DFT results

Ta₃Nb₂WSi₂ [C2]
functional: PBE
magnetization M: 0.0 μB/atom

Ca₂PtAu [P4/mmm]
functional: r2SCAN
magnetization M: 0.0 μB/atom

BeZrF₆ [Fm3̄m]
functional: PBE
magnetization M: 0.0 μB/atom

Yb₃TlH [Pm3̄m]
functional: r2SCAN
magnetization M: 0.0 μB/atom

Li₉Al [C2/m]
functional: PBE
magnetization M: 0.0 μB/atom

BaSrSb [I4/mmm]
functional: r2SCAN+rVV10
magnetization M: 0.0 μB/atom

Rb₂CuInCl₆ [Fmm2]
functional: r2SCAN+rVV10
magnetization M: 0.0 μB/atom

spinel Lu₂CdSe₄
functional: r2SCAN+rVV10
magnetization M: 0.0 μB/atom